Computed values

With DFT-PBEsol, we obtain for the (10-10) face of 2H-Ge (13.9 Å slab, dangling bonds saturated with H) an electron affinity of 3.8 eV.

Calculations on the (001) surface of clinopyroxene MgGeO3 (space group C2/c) (5.1 Å film) with HSE06@PBE yield an electron affinity of 3.2 eV.

With DFT-HSE06, we obtain for the (100) face of B-type Y2O3 (18.2 Å thick layer) an electron affinity of 1.3 eV. Experiment gives Y2O3 (Ia-3) an electron affinity of 1.84 eV.

Calculations on the (100) face of Cu2CdTiS4 (space group I-42m) (13.6 Å thick layer) with DFT-PBE yield an electron affinity of 5.6 eV.

Calculations on the (001) face of baddeleyite-type TaNO (10.3 Å thick layer) with DFT-PBE yield an electron affinity of 5.1 eV.

Calculations on the (0001) face of beta-Ge3N4 (6.2 Å thick layer) with DFT-r2SCAN yield an electron affinity of 4.9 eV.

With WC, we obtain for the (001) surface of LiAlO2 (space group P41212) (6.3 Å film) an electron affinity of 2.5 eV.

With DFT-PBE, we obtain for the (11-20) face of PbSnSe2 (space group R-3m) (13.0 Å thick layer) an electron affinity of 3.8 eV.

With DFT-PBEsol, we obtain for the (11-20) face of rhombohedral LaAlO3 (space group R-3c) (10.7 Å thick layer) an electron affinity of 2.6 eV.

With PBE+D3(BJ), we obtain for a two-dimensional structure of SnSSe (space group P6_3mc) (number of layers: 1) (remark: doubtful) an electron affinity of 5.4 eV.

With DFT-HSE06, we obtain for a sheet of BN (space group P-6m2) (2 layers) (remark: doubtful) an electron affinity of 0.9 eV. When BN (cubic, F-43m) is measured, the electron affinity is -0.3 eV.

Calculations on the (11-20) face of Al3BAs4 (space group R3m) (5.8 Å thick layer) with DFT (LDA) yield an electron affinity of 4.8 eV.